With transition-state theory on PBEsol with r2SCAN+rVV10's prefactor, we obtain for a single Re adatom on bare α-Al2O3(0001) (remark: the same calculation in r2SCAN+rVV10 missed its lab check on barriers) a surface-diffusion hop rate per path, lowest-barrier direction, 25 °C of 1.1e+08 s⁻¹, a surface-diffusion hop rate per path, lowest-barrier direction, 100 °C of 7.6e+08 s⁻¹, a surface-diffusion hop rate per path, lowest-barrier direction, 250 °C of 6.7e+09 s⁻¹ and a surface-diffusion hop rate per path, lowest-barrier direction, 400 °C of 2.3e+10 s⁻¹.

With r2SCAN meta-GGA, we obtain for the recoil ejection of HfCl2 from the surface of Cl-substituted a-HfO2 that started with 6.7 OH per nm², with 3.3 Cl per nm² replacing OH (HfCl2 kicked as a unit along the outward surface normal, shared ligands included, bound by 5 Hf-O and 2 Cl-Hf bonds, Hf 3.39 Å below the topmost atom, 1.19 nm² supercell, T = 0 K) (remark: not checked against measurements; a learned potential made the glass) an energy to remove a neutral HfCl2 fragment to infinity without any relaxation of 20.48 eV.

With r2SCAN+rVV10, we obtain for the antipolar Pbca phase of HfO2 with Mg and Mo substituted on 6.25% and 6.25% of the cation sites, respectively (0 GPa, Hf28Mg2Mo2O64 quasirandom supercell, single configuration) a CN_eff(O) of 3.3 and an average first-shell bond length of O of 2.111 Å.

With HSE06 hybrid DFT, we obtain for a silver atom occupying a germanium lattice site in argutite (GeO2) (total spin moment of 2 μB in the -1 charge state and 1 μB in the -2 charge state) (remark: such values missed their lab check) an energy released on relaxing charge state -1 from the equilibrium geometry of charge state -2 to its own of 0.93 eV, a Huang–Rhys factor in charge state -1, starting from the geometry of charge state -2 of 14, a ħω_eff, charge state q = -1, along the -1/-2 configuration coordinate of 60 meV, an energy released on relaxing charge state -2 from the equilibrium geometry of charge state -1 to its own of 0.90 eV, a Huang–Rhys factor in charge state -2, starting from the geometry of charge state -1 of 14 and a ħω_eff, charge state q = -2, along the -1/-2 configuration coordinate of 57 meV.

Calculations on the gas-phase dissociative ionization e⁻ + Nb(tBu)Cl4 → Nb(tBu)Cl3⁺ + Cl + 2 e⁻ with B2GP-PLYP-D3(BJ)//ωB97X-D3(BJ) (remark: not checked against measurements) yield a thermodynamic threshold energy at 0 K of 9.96 eV.

With HSE06-D3(BJ)//r2SCAN+rVV10 with a CCSD(T) cluster correction, we obtain for the etch step (*Ge)SiH2Cl + HF(g) → *GeH + SiH2ClF(g) (HF breaking the last Si-Ge back bond) on H-Ge(111) surface with each top Ge atom singly terminated (1.25 nm² surface cell) (remark: not checked against measurements) an energy change on adsorption of the intact reactant (negative if bound) of -0.18 eV, an E_rxn (non-interacting products minus non-interacting reactants) of -0.88 eV, a reaction energy from separated reactants to adsorbed products of -1.12 eV and a desorption energy E_des of the volatile product of 0.24 eV.

Calculations on O_i point defect near the interface of a-Al2O3 on a-In3GaZn2O8 (2.7 Å into the amorphous In3GaZn2O8 from interface 1, bonded to 1 In + 1 O + 1 Zn at charge +1, bonded to 2 Ga + 1 In at charge -2, Fermi level at the VBM of amorphous In3GaZn2O8, against O2 molecules) with HISS (remark: one site in one model; not checked against measurements) yield a formation energy of the defect with charge q = -1 of 3.92 eV.

With r2SCAN meta-GGA, we obtain for interstitial Al in Ni3Si (space group Pm-3m) (remark: not checked against measurements; a lower, disordered structure isn't counted; it pushes an atom of Ni off its site) an Al defect formation energy (reference: elemental bulk Al) of 3.01 eV.

Calculations on SiHCl2 adsorbed on Si-terminated Mo3Si(110) precovered with 14.8 F per nm² (surface cell area 1.35 nm²) with r2SCAN+rVV10//rev-vdW-DF2 (remark: the same calculation in rev-vdW-DF2 missed its lab check on clean surfaces; the surface itself rearranges; the layer rearranges into a higher form than its reference, and a lower one may exist; the layer has a lower arrangement that the search missed; may include a further rebuilding of the surface) yield a formation energy referenced to gas-phase HCl, SiH4 and H2 of -2.09 eV and an E_ads − E_ads(clean surface), positive if weaker of 0.81 eV.

Calculations on an In atom (with a share of the trapped electrons; neighbours O at 2.08, 2.09 and 2.28 Å; nearest metal Zn at 2.60 Å; 2.93 Å from the defect) at interstitial H (charge -1; as a hydroxyl; nearest metals Zn at 2.4 Å, In at 2.8 Å, In at 2.9 Å, In at 3.0 Å and In at 3.1 Å) in amorphous In-Zn-O with In:Zn = 2:1 with LAK ΔSCF on r2SCAN geometries (remark: not checked against measurements; a learned potential made the glass; metals trap two of the electrons, and in HSE06 such forms are almost never as stable as charge +1; without the cell's charged background, about 0.2 eV higher per unit of positive charge) yield an In 3d BE shift vs. mean In BE of the defect-free film of -0.17 eV.

With HISS + transition-state theory with a kT/h prefactor, we obtain for an O vacancy near the interface of amorphous SiO2 on monolayer MoS2 (4.5 Å into the amorphous SiO2 from interface 1, total charge 0, reaction: Si-Si + H2O → Si-OH + H-Si) (remark: one path at one site in one model; may include a change elsewhere in the stack; the products have a lower arrangement; not checked against measurements) a log10 of the ZPE-corrected reverse rate constant in s⁻¹ at 125 °C of -25.5 and a log10 of the ZPE-corrected reverse rate constant in s⁻¹ at 400 °C of -9.6.

Calculations on a loss peak (mostly the Sn-H stretch of SnH bonded to three Si) in the infrared difference spectrum (after less before, reacting groups only, field normal to the surface, 20 cm-1 line width) of the step H* + H* → H2(g) (at neighbouring atoms of two dimers in one row (Si-H and Sn-H)) on (2×1) phase of H-covered Si(001) (cell area 2.4 nm²) with r2SCAN+rVV10 (remark: not checked against measurements; the product may have lower forms) yield a lost infrared intensity, normalised to one cell and quoted for a single line of matching height of 45 km/mol.